DFT results

NaLi3CoTeO6 in No. 5 by r2SCAN+U → hole effective mass along the b axis 2.2 m_e, hole band mass in a direction inclined at 5° to [100] 3.6 m_e, m_h at 5° to the (001) plane normal 15 m_e
C14H7N3O6 in P2/c by r2SCAN+rVV10 → hole band mass in a direction inclined at 4° to [100] 1.4 m_e, m_h at 4° to the (001) plane normal 7.9 m_e
Y2MnO2Se2 in No. 115 by r2SCAN → valence-band hole effective mass within the ab plane 0.89 m_e
CsRbCdPb in No. 11 by r2SCAN → hole mass 13° off [10−1] 1.3 m_e, hole effective mass along the b axis 2.7 m_e, hole mass 18° off [101] 3.2 m_e